First-principles data

[HSE06] ScCr(BO₃)₂ (space group R-3) (remark: without scattering by spins): lattice thermal conductivity κa at 300 K (Boltzmann transport, HSE06 hybrid functional) = 26.90 W m⁻¹ K⁻¹, b-axis lattice thermal conductivity at 300 K (HSE06, phonon BTE) = 26.90 W m⁻¹ K⁻¹, HSE06 κph(300 K) along the crystallographic c axis from the Peierls–Boltzmann equation = 21.23 W m⁻¹ K⁻¹, mean phonon thermal conductivity κph at 300 K for isotopically pure material (Boltzmann transport, HSE06) = 25.27 W m⁻¹ K⁻¹, largest principal value of the lattice thermal conductivity tensor at 300 K (HSE06, phonon BTE) = 26.90 W m⁻¹ K⁻¹
[HSE06] wurtzite boron phosphide: lattice thermal conductivity κa at 300 K (Boltzmann transport, HSE06 hybrid functional) = 504.61 W m⁻¹ K⁻¹, b-axis lattice thermal conductivity at 300 K (HSE06, phonon BTE) = 504.61 W m⁻¹ K⁻¹, HSE06 κph(300 K) along the crystallographic c axis from the Peierls–Boltzmann equation = 408.09 W m⁻¹ K⁻¹, phonon mean free path at 50% cumulative lattice thermal conductivity at 300 K (BTE, HSE06) = 722.1 nm, mean phonon thermal conductivity κph at 300 K for isotopically pure material (Boltzmann transport, HSE06) = 519.91 W m⁻¹ K⁻¹, 4-phonon scattering normalised by total scattering for heat-transporting modes at 300 K (phonon Boltzmann equation, HSE06 hybrid DFT) = 1.9 % [expt.: BP (F-43m): thermal conductivity 490 W/(m K), thermal conductivity 540 W/(m K)]
[HSE06] Mg6SeS5 (space group C2/m): lattice thermal conductivity κa at 300 K (Boltzmann transport, HSE06 hybrid functional) = 6.02 W m⁻¹ K⁻¹, b-axis lattice thermal conductivity at 300 K (HSE06, phonon BTE) = 5.67 W m⁻¹ K⁻¹, HSE06 κph(300 K) along the crystallographic c axis from the Peierls–Boltzmann equation = 6.07 W m⁻¹ K⁻¹, phonon mean free path at 50% cumulative lattice thermal conductivity at 300 K (BTE, HSE06) = 38.1 nm, mean phonon thermal conductivity κph at 300 K for isotopically pure material (Boltzmann transport, HSE06) = 5.92 W m⁻¹ K⁻¹, 4-phonon scattering normalised by total scattering for heat-transporting modes at 300 K (phonon Boltzmann equation, HSE06 hybrid DFT) = 10.4 %
[HSE06] Tl₂VO₃ (space group Pnma) (remark: without scattering by spins): lattice thermal conductivity κa at 300 K (Boltzmann transport, HSE06 hybrid functional) = 0.44 W m⁻¹ K⁻¹, b-axis lattice thermal conductivity at 300 K (HSE06, phonon BTE) = 1.13 W m⁻¹ K⁻¹, HSE06 κph(300 K) along the crystallographic c axis from the Peierls–Boltzmann equation = 0.42 W m⁻¹ K⁻¹, mean phonon thermal conductivity κph at 300 K for isotopically pure material (Boltzmann transport, HSE06) = 0.67 W m⁻¹ K⁻¹, largest principal value of the lattice thermal conductivity tensor at 300 K (HSE06, phonon BTE) = 1.13 W m⁻¹ K⁻¹
[HSE06] KNa5AlAs3 (space group P-1): lattice thermal conductivity κa at 300 K (Boltzmann transport, HSE06 hybrid functional) = 0.66 W m⁻¹ K⁻¹, b-axis lattice thermal conductivity at 300 K (HSE06, phonon BTE) = 0.57 W m⁻¹ K⁻¹, HSE06 κph(300 K) along the crystallographic c axis from the Peierls–Boltzmann equation = 0.64 W m⁻¹ K⁻¹, phonon mean free path at 50% cumulative lattice thermal conductivity at 300 K (BTE, HSE06) = 6.3 nm, mean phonon thermal conductivity κph at 300 K for isotopically pure material (Boltzmann transport, HSE06) = 0.63 W m⁻¹ K⁻¹, 4-phonon scattering normalised by total scattering for heat-transporting modes at 300 K (phonon Boltzmann equation, HSE06 hybrid DFT) = 11.8 %
[HSE06] Be₂SeS (space group P-4m2): lattice thermal conductivity κa at 300 K (Boltzmann transport, HSE06 hybrid functional) = 92.93 W m⁻¹ K⁻¹, b-axis lattice thermal conductivity at 300 K (HSE06, phonon BTE) = 92.93 W m⁻¹ K⁻¹, HSE06 κph(300 K) along the crystallographic c axis from the Peierls–Boltzmann equation = 66.79 W m⁻¹ K⁻¹, phonon mean free path at 50% cumulative lattice thermal conductivity at 300 K (BTE, HSE06) = 223.6 nm, mean phonon thermal conductivity κph at 300 K for isotopically pure material (Boltzmann transport, HSE06) = 112.93 W m⁻¹ K⁻¹, 4-phonon scattering normalised by total scattering for heat-transporting modes at 300 K (phonon Boltzmann equation, HSE06 hybrid DFT) = 4.5 %
[HSE06] Zn2(SeO3)F2 (space group Pnma): lattice thermal conductivity κa at 300 K (Boltzmann transport, HSE06 hybrid functional) = 2.32 W m⁻¹ K⁻¹, b-axis lattice thermal conductivity at 300 K (HSE06, phonon BTE) = 3.46 W m⁻¹ K⁻¹, HSE06 κph(300 K) along the crystallographic c axis from the Peierls–Boltzmann equation = 2.28 W m⁻¹ K⁻¹, phonon mean free path at 50% cumulative lattice thermal conductivity at 300 K (BTE, HSE06) = 17.4 nm, mean phonon thermal conductivity κph at 300 K for isotopically pure material (Boltzmann transport, HSE06) = 2.71 W m⁻¹ K⁻¹, 4-phonon scattering normalised by total scattering for heat-transporting modes at 300 K (phonon Boltzmann equation, HSE06 hybrid DFT) = 6.4 %
[HSE06] Co₃(C₂O₄)(SeO₃)₂ (space group C2/m) (remark: without scattering by spins): lattice thermal conductivity κa at 300 K (Boltzmann transport, HSE06 hybrid functional) = 3.76 W m⁻¹ K⁻¹, b-axis lattice thermal conductivity at 300 K (HSE06, phonon BTE) = 2.99 W m⁻¹ K⁻¹, HSE06 κph(300 K) along the crystallographic c axis from the Peierls–Boltzmann equation = 1.81 W m⁻¹ K⁻¹, mean phonon thermal conductivity κph at 300 K for isotopically pure material (Boltzmann transport, HSE06) = 3.00 W m⁻¹ K⁻¹, largest principal value of the lattice thermal conductivity tensor at 300 K (HSE06, phonon BTE) = 4.19 W m⁻¹ K⁻¹
[HSE06] Sc₄In₂O₉ (space group P-3c1): lattice thermal conductivity κa at 300 K (Boltzmann transport, HSE06 hybrid functional) = 9.04 W m⁻¹ K⁻¹, b-axis lattice thermal conductivity at 300 K (HSE06, phonon BTE) = 9.04 W m⁻¹ K⁻¹, HSE06 κph(300 K) along the crystallographic c axis from the Peierls–Boltzmann equation = 9.70 W m⁻¹ K⁻¹, phonon mean free path at 50% cumulative lattice thermal conductivity at 300 K (BTE, HSE06) = 99.2 nm, mean phonon thermal conductivity κph at 300 K for isotopically pure material (Boltzmann transport, HSE06) = 9.32 W m⁻¹ K⁻¹, 4-phonon scattering normalised by total scattering for heat-transporting modes at 300 K (phonon Boltzmann equation, HSE06 hybrid DFT) = 3.6 %
[HSE06] TlBaLaSc2Se2S4 (space group Cc): lattice thermal conductivity κa at 300 K (Boltzmann transport, HSE06 hybrid functional) = 0.75 W m⁻¹ K⁻¹, b-axis lattice thermal conductivity at 300 K (HSE06, phonon BTE) = 0.47 W m⁻¹ K⁻¹, HSE06 κph(300 K) along the crystallographic c axis from the Peierls–Boltzmann equation = 0.72 W m⁻¹ K⁻¹, phonon mean free path at 50% cumulative lattice thermal conductivity at 300 K (BTE, HSE06) = 8.4 nm, mean phonon thermal conductivity κph at 300 K for isotopically pure material (Boltzmann transport, HSE06) = 0.66 W m⁻¹ K⁻¹, 4-phonon scattering normalised by total scattering for heat-transporting modes at 300 K (phonon Boltzmann equation, HSE06 hybrid DFT) = 16.2 %
[HSE06] LuCuO₃ (space group Pnma): lattice thermal conductivity κa at 300 K (Boltzmann transport, HSE06 hybrid functional) = 4.02 W m⁻¹ K⁻¹, b-axis lattice thermal conductivity at 300 K (HSE06, phonon BTE) = 9.67 W m⁻¹ K⁻¹, HSE06 κph(300 K) along the crystallographic c axis from the Peierls–Boltzmann equation = 5.51 W m⁻¹ K⁻¹, phonon mean free path at 50% cumulative lattice thermal conductivity at 300 K (BTE, HSE06) = 24.7 nm, mean phonon thermal conductivity κph at 300 K for isotopically pure material (Boltzmann transport, HSE06) = 6.45 W m⁻¹ K⁻¹, 4-phonon scattering normalised by total scattering for heat-transporting modes at 300 K (phonon Boltzmann equation, HSE06 hybrid DFT) = 5.8 %
[HSE06] MnRh₂O₄ (space group P2/m) (remark: without scattering by spins): lattice thermal conductivity κa at 300 K (Boltzmann transport, HSE06 hybrid functional) = 12.13 W m⁻¹ K⁻¹, b-axis lattice thermal conductivity at 300 K (HSE06, phonon BTE) = 14.70 W m⁻¹ K⁻¹, HSE06 κph(300 K) along the crystallographic c axis from the Peierls–Boltzmann equation = 4.57 W m⁻¹ K⁻¹, mean phonon thermal conductivity κph at 300 K for isotopically pure material (Boltzmann transport, HSE06) = 10.02 W m⁻¹ K⁻¹, largest principal value of the lattice thermal conductivity tensor at 300 K (HSE06, phonon BTE) = 14.70 W m⁻¹ K⁻¹
[HSE06] CaRh₂O₄ (space group Pnma): lattice thermal conductivity κa at 300 K (Boltzmann transport, HSE06 hybrid functional) = 10.34 W m⁻¹ K⁻¹, b-axis lattice thermal conductivity at 300 K (HSE06, phonon BTE) = 40.26 W m⁻¹ K⁻¹, HSE06 κph(300 K) along the crystallographic c axis from the Peierls–Boltzmann equation = 13.79 W m⁻¹ K⁻¹, phonon mean free path at 50% cumulative lattice thermal conductivity at 300 K (BTE, HSE06) = 52.3 nm, mean phonon thermal conductivity κph at 300 K for isotopically pure material (Boltzmann transport, HSE06) = 21.74 W m⁻¹ K⁻¹, 4-phonon scattering normalised by total scattering for heat-transporting modes at 300 K (phonon Boltzmann equation, HSE06 hybrid DFT) = 10.5 %
[HSE06] TlBaLaSi₃O₉ (space group P-1): lattice thermal conductivity κa at 300 K (Boltzmann transport, HSE06 hybrid functional) = 1.04 W m⁻¹ K⁻¹, b-axis lattice thermal conductivity at 300 K (HSE06, phonon BTE) = 0.75 W m⁻¹ K⁻¹, HSE06 κph(300 K) along the crystallographic c axis from the Peierls–Boltzmann equation = 1.05 W m⁻¹ K⁻¹, phonon mean free path at 50% cumulative lattice thermal conductivity at 300 K (BTE, HSE06) = 4.1 nm, mean phonon thermal conductivity κph at 300 K for isotopically pure material (Boltzmann transport, HSE06) = 0.96 W m⁻¹ K⁻¹, 4-phonon scattering normalised by total scattering for heat-transporting modes at 300 K (phonon Boltzmann equation, HSE06 hybrid DFT) = 11.8 %
[HSE06] Mg₄HgS₅ (space group R3m): lattice thermal conductivity κa at 300 K (Boltzmann transport, HSE06 hybrid functional) = 11.04 W m⁻¹ K⁻¹, b-axis lattice thermal conductivity at 300 K (HSE06, phonon BTE) = 11.04 W m⁻¹ K⁻¹, HSE06 κph(300 K) along the crystallographic c axis from the Peierls–Boltzmann equation = 1.63 W m⁻¹ K⁻¹, phonon mean free path at 50% cumulative lattice thermal conductivity at 300 K (BTE, HSE06) = 25.5 nm, mean phonon thermal conductivity κph at 300 K for isotopically pure material (Boltzmann transport, HSE06) = 8.23 W m⁻¹ K⁻¹, 4-phonon scattering normalised by total scattering for heat-transporting modes at 300 K (phonon Boltzmann equation, HSE06 hybrid DFT) = 17.0 %
[HSE06] KNaEuNbO₅ (space group P4/nmm) (remark: without scattering by spins): lattice thermal conductivity κa at 300 K (Boltzmann transport, HSE06 hybrid functional) = 3.32 W m⁻¹ K⁻¹, b-axis lattice thermal conductivity at 300 K (HSE06, phonon BTE) = 3.32 W m⁻¹ K⁻¹, HSE06 κph(300 K) along the crystallographic c axis from the Peierls–Boltzmann equation = 2.17 W m⁻¹ K⁻¹, mean phonon thermal conductivity κph at 300 K for isotopically pure material (Boltzmann transport, HSE06) = 2.94 W m⁻¹ K⁻¹, largest principal value of the lattice thermal conductivity tensor at 300 K (HSE06, phonon BTE) = 3.32 W m⁻¹ K⁻¹
[HSE06] Lu₂GeO₅ (space group C2/c): lattice thermal conductivity κa at 300 K (Boltzmann transport, HSE06 hybrid functional) = 3.70 W m⁻¹ K⁻¹, b-axis lattice thermal conductivity at 300 K (HSE06, phonon BTE) = 3.08 W m⁻¹ K⁻¹, HSE06 κph(300 K) along the crystallographic c axis from the Peierls–Boltzmann equation = 2.98 W m⁻¹ K⁻¹, phonon mean free path at 50% cumulative lattice thermal conductivity at 300 K (BTE, HSE06) = 46.3 nm, mean phonon thermal conductivity κph at 300 K for isotopically pure material (Boltzmann transport, HSE06) = 3.15 W m⁻¹ K⁻¹, 4-phonon scattering normalised by total scattering for heat-transporting modes at 300 K (phonon Boltzmann equation, HSE06 hybrid DFT) = 5.7 %
[HSE06] Mg₃BeS₄ (space group R3m): lattice thermal conductivity κa at 300 K (Boltzmann transport, HSE06 hybrid functional) = 2.38 W m⁻¹ K⁻¹, b-axis lattice thermal conductivity at 300 K (HSE06, phonon BTE) = 2.38 W m⁻¹ K⁻¹, HSE06 κph(300 K) along the crystallographic c axis from the Peierls–Boltzmann equation = 2.49 W m⁻¹ K⁻¹, phonon mean free path at 50% cumulative lattice thermal conductivity at 300 K (BTE, HSE06) = 7.6 nm, mean phonon thermal conductivity κph at 300 K for isotopically pure material (Boltzmann transport, HSE06) = 2.43 W m⁻¹ K⁻¹, 4-phonon scattering normalised by total scattering for heat-transporting modes at 300 K (phonon Boltzmann equation, HSE06 hybrid DFT) = 18.9 %
[HSE06] Rb3Ca2VMo2O12 (space group C2/c): lattice thermal conductivity κa at 300 K (Boltzmann transport, HSE06 hybrid functional) = 0.91 W m⁻¹ K⁻¹, b-axis lattice thermal conductivity at 300 K (HSE06, phonon BTE) = 0.69 W m⁻¹ K⁻¹, HSE06 κph(300 K) along the crystallographic c axis from the Peierls–Boltzmann equation = 0.86 W m⁻¹ K⁻¹, phonon mean free path at 50% cumulative lattice thermal conductivity at 300 K (BTE, HSE06) = 5.3 nm, mean phonon thermal conductivity κph at 300 K for isotopically pure material (Boltzmann transport, HSE06) = 0.86 W m⁻¹ K⁻¹, 4-phonon scattering normalised by total scattering for heat-transporting modes at 300 K (phonon Boltzmann equation, HSE06 hybrid DFT) = 26.7 %
[HSE06] Pt2Ga2O7 (space group P2/m): lattice thermal conductivity κa at 300 K (Boltzmann transport, HSE06 hybrid functional) = 6.68 W m⁻¹ K⁻¹, b-axis lattice thermal conductivity at 300 K (HSE06, phonon BTE) = 21.22 W m⁻¹ K⁻¹, HSE06 κph(300 K) along the crystallographic c axis from the Peierls–Boltzmann equation = 5.65 W m⁻¹ K⁻¹, phonon mean free path at 50% cumulative lattice thermal conductivity at 300 K (BTE, HSE06) = 40.3 nm, mean phonon thermal conductivity κph at 300 K for isotopically pure material (Boltzmann transport, HSE06) = 11.24 W m⁻¹ K⁻¹, 4-phonon scattering normalised by total scattering for heat-transporting modes at 300 K (phonon Boltzmann equation, HSE06 hybrid DFT) = 8.3 %
[HSE06] GaAlF₆ (space group R32): lattice thermal conductivity κa at 300 K (Boltzmann transport, HSE06 hybrid functional) = 6.11 W m⁻¹ K⁻¹, b-axis lattice thermal conductivity at 300 K (HSE06, phonon BTE) = 6.11 W m⁻¹ K⁻¹, HSE06 κph(300 K) along the crystallographic c axis from the Peierls–Boltzmann equation = 7.20 W m⁻¹ K⁻¹, phonon mean free path at 50% cumulative lattice thermal conductivity at 300 K (BTE, HSE06) = 13.6 nm, mean phonon thermal conductivity κph at 300 K for isotopically pure material (Boltzmann transport, HSE06) = 6.48 W m⁻¹ K⁻¹, 4-phonon scattering normalised by total scattering for heat-transporting modes at 300 K (phonon Boltzmann equation, HSE06 hybrid DFT) = 8.6 %
[HSE06] B6As (space group R-3m): lattice thermal conductivity κa at 300 K (Boltzmann transport, HSE06 hybrid functional) = 163.52 W m⁻¹ K⁻¹, b-axis lattice thermal conductivity at 300 K (HSE06, phonon BTE) = 163.52 W m⁻¹ K⁻¹, HSE06 κph(300 K) along the crystallographic c axis from the Peierls–Boltzmann equation = 132.71 W m⁻¹ K⁻¹, phonon mean free path at 50% cumulative lattice thermal conductivity at 300 K (BTE, HSE06) = 637.2 nm, mean phonon thermal conductivity κph at 300 K for isotopically pure material (Boltzmann transport, HSE06) = 166.17 W m⁻¹ K⁻¹, 4-phonon scattering normalised by total scattering for heat-transporting modes at 300 K (phonon Boltzmann equation, HSE06 hybrid DFT) = 1.1 % [expt.: thermal conductivity 1.2 W/(cm K) (rhombohedral)]
[HSE06] Co₄Cr₂O₉ (space group P321) (remark: without scattering by spins): lattice thermal conductivity κa at 300 K (Boltzmann transport, HSE06 hybrid functional) = 59.01 W m⁻¹ K⁻¹, b-axis lattice thermal conductivity at 300 K (HSE06, phonon BTE) = 59.01 W m⁻¹ K⁻¹, HSE06 κph(300 K) along the crystallographic c axis from the Peierls–Boltzmann equation = 63.19 W m⁻¹ K⁻¹, mean phonon thermal conductivity κph at 300 K for isotopically pure material (Boltzmann transport, HSE06) = 60.96 W m⁻¹ K⁻¹, largest principal value of the lattice thermal conductivity tensor at 300 K (HSE06, phonon BTE) = 63.19 W m⁻¹ K⁻¹
[HSE06] BaPbAl₄O₈ (space group P2₁): lattice thermal conductivity κa at 300 K (Boltzmann transport, HSE06 hybrid functional) = 1.92 W m⁻¹ K⁻¹, b-axis lattice thermal conductivity at 300 K (HSE06, phonon BTE) = 1.50 W m⁻¹ K⁻¹, HSE06 κph(300 K) along the crystallographic c axis from the Peierls–Boltzmann equation = 1.59 W m⁻¹ K⁻¹, phonon mean free path at 50% cumulative lattice thermal conductivity at 300 K (BTE, HSE06) = 1.8 nm, mean phonon thermal conductivity κph at 300 K for isotopically pure material (Boltzmann transport, HSE06) = 1.67 W m⁻¹ K⁻¹, 4-phonon scattering normalised by total scattering for heat-transporting modes at 300 K (phonon Boltzmann equation, HSE06 hybrid DFT) = 15.4 %